Ir (Fm-3m), Ar trapped at a vacancy, vacancies in equilibrium, under 1 bar of Ar, if no compound forms by r2SCAN (remark: not checked against measurements) => common logarithm of the equilibrium Ar-to-host atom ratio in solid solution at 100 °C -122.1, common logarithm of the equilibrium Ar-to-host atom ratio in solid solution at 400 °C -70.6, common logarithm of the equilibrium Ar-to-host atom ratio in solid solution at 800 °C -46.7
orthorhombic IrSi (Pnma), interstitial Ar atom (Ar$_\text{i}$), Ar partial pressure 1 bar, compound phases not considered by PBEsol on rescaled r2SCAN geometries (remark: not checked against measurements; the small cell strains the interstitial, raising its energy) => common logarithm of the equilibrium Ar-to-host atom ratio in solid solution at 100 °C -115.8, common logarithm of the equilibrium Ar-to-host atom ratio in solid solution at 400 °C -67.3, common logarithm of the equilibrium Ar-to-host atom ratio in solid solution at 800 °C -44.8
tetragonal AlTi (P4/mmm), interstitial Ar atom (Ar$_\text{i}$), Ar partial pressure 1 bar, compound phases not considered by r2SCAN (remark: not checked against measurements; run without spin, though r2SCAN would give the crystal moments) => common logarithm of the equilibrium Ar-to-host atom ratio in solid solution at 100 °C -122.5, common logarithm of the equilibrium Ar-to-host atom ratio in solid solution at 400 °C -71.1, common logarithm of the equilibrium Ar-to-host atom ratio in solid solution at 800 °C -47.2